Compound  Space group  System  Functional  E_strained − E_unstrained [meV/atom]  Mean in-plane stress (negative in compression) [GPa]
AgAlMo2O8  P2  -3% biaxial strain in the (001) plane  PBE  13.28  -6.269
ordered GaSe₀.₅S₀.₅  P-6m2  -0.5% (0001) biaxial strain  PET-OMat-S+D3(BJ) (machine-learned potential)  0.481  -0.665
GeSiC2  R3m  -1% biaxial strain in the (11-20) plane  PET-OMAD-S (machine-learned potential)  3.407  -4.964
SnZnCu₂SSe₃  Cm  +1% (001) biaxial strain  PBEsol  0.900  0.711